Cu2O(100) with 5.6×10¹⁴ cm⁻² bridging OH (copper native oxide model), reaction MoCl5 → MoCl4* + Cl*, in-plane cell area 1.43 nm², pressure of the gas 10 Pa / transition-state theory on optB88-vdW//r2SCAN+rVV10 (remark: r2SCAN+rVV10 missed its lab check on sticking probabilities; a lower path may exist; a spin crossing wasn't calculated; an electron probably moves on adsorption; includes a rearrangement of the surface; with estimated vibrations) / log10 of the first-order rate constant for reaction of the adsorbed species, in s⁻¹, at 250 °C: 8.8
strained Si0.5Ge0.5(001)-(2×1):H, lattice-matched in plane to Si (−2.0%), with the reaction site excluded from the H coverage, reaction Ge2H6(g) → GeH3* + GeH3* (dissociative adsorption) at the two atoms of one dimer (bare Si and bare Si), lateral cell area of 2.36 nm² / ωB97M-V//r2SCAN+rVV10 (remark: not checked against measurements; one random arrangement of the alloy) / adsorption energy before reaction (negative if bound): -0.61 eV / E(product) − E(separated reactants): -2.76 eV
bare Ru(0001), tricarbonyl(2,3-dimethylbutadiene)ruthenium adsorbed on a full inhibitor layer of bis(dimethylamino)dimethylsilane (bound by SiMe2(NMe2)2 → SiC6H17N2* + ½ H2; 1.9 per nm²), less one molecule per cell,, 1.57 nm² cell / optB88-vdW//r2SCAN+rVV10 (remark: not checked against measurements) / molecular adsorption energy, E(surface + molecule) − E(surface) − E(molecule): -3.07 eV
substitutional Si on the Al site at the Σ5(210)[001] symmetric tilt grain boundary of CsCl-type RuAl, 0.84 solute atoms/nm² / PBEsol (remark: not checked against measurements) / segregation energy at the most favorable site relative to the corresponding bulk RuAl site, negative if segregating: -0.33 eV
model of the native oxide film on cobalt, wurtzite CoO(0001) with bridging OH at a surface density of 5.7 nm⁻², reaction C6H6N* + H2 → aniline + H* at a full inhibitor layer of aniline (bound by aniline + OH* → C6H6N* + H2O; 3.6 per nm²), slab cell with a surface area of 1.40 nm² / r2SCAN+rVV10 (remark: this method missed its lab check on layers' densities and losses; includes a rearrangement of the surface; the reference surface relaxed to a lower form; the surface rearranged as it relaxed) / reaction barrier from the adsorbed state: 0.48 eV
PH2–PH2 bond cleavage in gas-phase P2H4, parent molecule: diphosphane / ωB97M-V//ωB97X-D3(BJ) (remark: not checked against measurements) / 0 K bond dissociation energy: 2.46 eV
CoH(PF3)2(a) → Co(PF3)2(a) + H(a) on the Co(0001) facet / harmonic transition-state theory on r2SCAN+rVV10//rev-vdW-DF2 (remark: the same calculation in rev-vdW-DF2 missed its lab check on barriers) / lg(k_fwd/s⁻¹) at 200 °C: 9.8 / lg(k_fwd/s⁻¹) at 300 °C: 10.4 / lg(k_fwd/s⁻¹) at 400 °C: 10.8
Si-substituted Pca2₁ HfO2, 6.25% of cation sites, unstressed, one Hf30Si2O64 special quasi-random structure, single-domain, long axis labelled 1, positive 3 along the polarization relative to the fluorite parent phase / LDA (remark: not checked against measurements) / stiffness coefficient C44: 85 GPa / stiffness coefficient C55: 63 GPa / stiffness coefficient C66: 109 GPa
defect complex of an oxygen vacancy and an added chlorine atom near the a-HfO2/a-InGa3Zn2O8 heterointerface, at a depth of 0.2 Å in amorphous HfO2 from interface 1 / HSE06 (remark: one site in one model; shallow levels aren't counted) / charge state stable throughout the band gap of amorphous InGa3Zn2O8: 1 e
the gas-phase dissociative electron attachment e⁻ + ZnCl(OtBu) → ZnCl + OtBu⁻ / ωB97M-V//ωB97X-D3(BJ) (remark: not checked against measurements) / thermochemical reaction threshold ΔE(0 K): 1.84 eV
AlIn3As4 in P-43m, Zr incorporated on the Al sublattice (Zr_{Al}), ordered alloy, elemental reference states for all atomic chemical potentials / r2SCAN+rVV10 with HSE06 band edges (remark: not checked against measurements) / defect formation enthalpy with the Fermi energy at midgap: -0.02 eV / preferred defect charge q with the electron chemical potential at mid-gap: 1 e
O vacancy in amorphous In–Ga–Zn–O with a cation ratio In:Ga:Zn of 1:3:2, model 2 (168 atoms/cell), Fermi level at E_C, reservoir ½O2 / HISS (remark: a learned potential made the glass; not checked against measurements) / minimum formation energy among the sites for charge 0: 3.04 eV
vanadium disilicide (VSi2) in P6222, off-center P on the V site / PBEsol + defect scattering theory (remark: not checked against measurements; only the initial slope, as a whole at.% may add far less) / orientationally averaged specific residual resistivity (dilute limit): 65.9 μΩ cm per at.%
transfer of the cyclic C(CHCH3)CHCHCHCH ligand from adsorbed Ir(cyclo[C(CHCH3)CHCHCHCH])(CO)2 to the Ir(111) surface, giving Ir(CO)2* and cyclo[C(CHCH3)CHCHCHCH]* / rev-vdW-DF2 (remark: this method missed its lab check) / E_a from the adsorbed reactant: 0.65 eV
SiIN(C(CH3)(NCH(CH3)2))(CH(CH3)2)* → SiN(C(CH3)(NCH(CH3)2))(CH(CH3)2)* + I* on the Co/Si-terminated CoSi(100) surface / rev-vdW-DF2 (remark: this method missed its lab check) / E_a from the adsorbed reactant: 0.15 eV
splitting of surface-bound Sc(CH3CH(CH2)CH3)Br2 into ScBr2 and CH3CH(CH2)CH3 adsorbates on the aluminum/scandium-terminated (111) face of Al3Sc / rev-vdW-DF2 (remark: this method missed its lab check) / E_a from the adsorbed reactant: 0.36 eV
hydroxylated monoclinic HfO2(-111), with 2.3 terminal OH and 2.3 bridging OH per nm², Cl atom (in Cl3Zr; bonded to Zr) of reacted ZrCl4 (split into Cl3Zr (on Hf and O) and Cl (on Hf)), coverage 0.76 per nm² / r2SCAN on r2SCAN+rVV10 geometries (remark: other products may be lower) / Bader charge on Cl in the ground state: -0.62 e / Bader charge of Cl with the core hole (hole charge included): 0.09 e / extra electrons in the adsorbate's Bader volumes with the core hole relative to the ground state (overestimate of charge transfer): 0.27
Pd in bcc Mo at the Σ = 3 symmetric tilt boundary, GB plane (112), rotation axis [1-10], solute coverage of one atom per 0.73 nm² / RPBE (remark: only its sign in r2SCAN was checked against measurements) / Δ(2γ_int) per solute atom in the Rice-Wang model, solute in the as-cleaved position (negative = embrittling): -0.92 eV
short-circuited capacitor of tetragonal P4mm KNbO3(001) with TiC(001) electrodes, 16 cation planes thick, ending in NbO2 below and KO above, rock-salt TiC strained to fit the film, abrupt single-domain model, polarized toward the top interface, at the interface that the polarization points toward / r2SCAN+rVV10 (remark: not checked against measurements; the electrode is strained by up to 8.1%) / number of contacts from film K to electrode C, normalized by interface area: 25.4 per nm² / length of the shortest contact between potassium in the film and carbon in the electrode: 3.30 Å / average K(film)–C(electrode) contact distance: 3.30 Å
IGZO (InGaZnO4) in P2/m, N incorporated on the O sublattice paired with a vacancy on the O sublattice (N_{O}–V_{O}), ordered cations, O-site coordination 2 Ga + 2 Zn (2.03 Å mean) and 3 In + 1 Zn (2.12 Å mean), magnetic moment 1 μB at charge +2 and 0 μB at charge +1, metastable structure in charge state +1 / HISS (remark: the pair isn't bound at some charges; such values missed their lab check) / spectral width of the emission at T = 0 K (e⁻ capture, initial q = +2): 0.43 eV / PL band width W(0 K) for hole capture by the +1 state: 0.46 eV
relaxed Si0.25Ge0.75(001) capped with SiO2, Si atom (bonded to 4 O at 1.61 to 1.64 Å; 1.4 Å into the amorphous SiO2 from the interface) in a stack / PBEsol ΔSCF on HSE06 geometries (remark: atoms' shifts narrowly missed their lab check; one small model of the interface; the alloy is an ordered stand-in; the frozen core made Si's shifts 12% too large in test molecules; includes this model's interface dipole) / core-level shift (CLS) of Si 2p from its mean binding energy at interior sites of the Si0.25Ge0.75: 3.14 eV / initial-state Si 2p CLS (vs. Si0.25Ge0.75 interior average): 1.21 eV / final-state contribution to the Si 2p core-level shift relative to the mean line inside the Si0.25Ge0.75: 1.93 eV
RhAl in Pm-3m, stoichiometric crystal / RPBE + transition-state theory with r2SCAN vibrations (remark: the same calculation in r2SCAN missed its lab check on diffusion in compounds; a lower path may exist) / local Arrhenius slope at 300 °C, as an activation energy, of the net-transport (not tracer) diffusivity of Al: 2.70 eV / log10 of the mass-transport (non-tracer) diffusion coefficient of Al in cm²/s at 100 °C: -38.9 / log10 of the mass-transport (non-tracer) diffusion coefficient of Al in cm²/s at 300 °C: -26.2 / log10 of the mass-transport (non-tracer) diffusion coefficient of Al in cm²/s at 400 °C: -22.6
silicon (Si) in Fd-3m, brittle cleavage along a (111) sheet of Zn solutes occupying Si lattice sites, Γ_Zn = 1.95 nm⁻² (1 per 4 primitive 2D cells), cell charge q = 0, cleaved between atomic planes spaced by 2.36 Å / r2SCAN+rVV10 on r2SCAN geometries (remark: not checked against measurements) / change in work of separation per Zn solute atom vs. the undoped crystal, without surface relaxation: -1.08 eV / σ_max of the rigid traction–separation curve (estimated at the r²SCAN peak position): 21.0 GPa / relative change in peak traction compared with the pure crystal, estimated at the r2SCAN peak opening: -7.8 %
gas-phase reaction Re(CO)4 → Re(CO)3 + CO / ωB97M(2)//PBE0-D3(BJ) (remark: not checked against measurements) / bond-breaking enthalpy at 298 K: 205.2 kJ mol⁻¹
rutile TiO2 with 1 Mg for Ti and 1 O vacancy in 8 formula units, lowest arrangement found, stress-free, space group Cm, the ideal rutile cell's axes a ≤ b / PBEsol (remark: the same calculation in r2SCAN+rVV10 missed its lab check; the cell is polar, so this may be a frozen ferroelectric's response; undoped rutile TiO2 comes out much too soft) / a-axis soft-mode frequency: 33 cm^-1 / b-axis soft-mode frequency: 33 cm^-1 / ω_soft (E ∥ c): 88 cm^-1 / soft-mode fraction of the ionic dielectric constant along a: 0.21 / soft-mode fraction of the ionic dielectric constant along b: 0.21 / ratio of the soft-mode dielectric strength to the ionic permittivity along c: 0.29
Ni-doped tetragonal (P42/nmc) Hf0.5Zr0.5O2 with Ni on 9.38% of cation sites and compensating vacancies on 4.69% of O sites, zero pressure, one Zr15Hf14Ni3O61 SQS / LDA (remark: the same calculation in r2SCAN+rVV10 missed its lab check; the tetragonal cell is distorted, and is tetragonal only on average) / total energy relative to the ferroelectric orthorhombic phase (Pca21): -30.4 meV per formula unit
second transition state in the aqueous cleavage of the Si-O bond of SiF3-OSiH3 (a cluster model of SiO2) by HO2⁻ (keeping its O-O bond), 3 further explicit waters, etchant at 1 mol/L, associative path; at this point: Si-O forms / B3LYP-D4/C-PCM / Si–O distance to the leaving group: 1.676 Å / imaginary frequency magnitude: 75 cm^-1 / d(Si–O) of the forming bond: 2.945 Å / angle between the incoming and leaving groups at the reaction center: 76 °
clean NiSi(010) surface (indexed in Pnma with b as the shortest axis), O atom (bonded to C, and to Si of the surface) of intact adsorbed CF3COOH, 0.89 nm⁻² coverage / RPBE ΔSCF on r2SCAN+rVV10 geometries (remark: its lab check passed, but had no case like this; the thin slab distorts; the surface is metastable, as it has a lower form; at best metastable, as a reacted form is lower) / binding energy of the O 1s photoemission line (zero at the Fermi level, calibrated using one measured line): 531.84 eV
amorphous indium-gallium oxide (3:1 In:Ga), In atom (bonded to 5 O; to 4 O without the defect; 2.92 Å from the defect) at interstitial H (charge -1; as a hydroxyl; nearest metals In at 2.6 Å, In at 2.8 Å, In at 2.8 Å, In at 2.9 Å and Ga at 3.0 Å) / LAK on r2SCAN geometries (remark: such values missed their lab check, which had only other elements; a learned potential made the glass; the structure isn't a minimum in HSE06; it may ionize in a larger cell; metals trap two of the electrons, and in HSE06 such forms are almost never as stable as charge +1; includes a lasting rearrangement of the glass) / C_Q (e²qQ/h) of ¹¹⁵In: -381 MHz
T-phase (P42/nmc) Hf0.5Zr0.5O2 (100) film with 8 layers of metal ions and vacuum on both sides, 2×1 periodicity, adsorbate-free, plane-by-plane Hf/Zr alternation, hkl relative to a 3.6 × 3.6 × 5.2 Å cell / r2SCAN+rVV10 (remark: the same calculation in HSE06 missed its lab check; it may have no barrier to the lower form; only metastable; the k-mesh can miss a band edge) / ionisation energy from the bulk band edge (face with the higher vacuum level): 8.51 eV / ionization energy from the bulk VBM at the surface with the lower vacuum level: 7.01 eV
bare Cu(111), tricarbonyl(trimethylenemethane)ruthenium adsorbed on a full inhibitor layer of 1,3-dimethylimidazol-2-ylidene (bound by IMe → C5H7N2* + ½ H2; 3.4 per nm²), less one molecule per cell,, 1.48 nm² cell / optB88-vdW//r2SCAN+rVV10 (remark: not checked against measurements) / molecular adsorption energy, E(surface + molecule) − E(surface) − E(molecule): -0.68 eV
magnesium (Mg) in P63/mmc, 1/3[1-100](0001) slip / r2SCAN (remark: not checked against measurements) / γ_usf with in-plane atomic positions held fixed and relaxation along the plane normal: 113 mJ/m² / position of the unstable stacking fault as a fraction of the slip vector (normal relaxation only): 0.55 / ideal shear strength (atoms relaxed only normal to the slip plane): 1.75 GPa / generalized stacking fault energy (GSFE) at the end of the slip path, relaxed only normal to the fault plane: 52.0 mJ/m²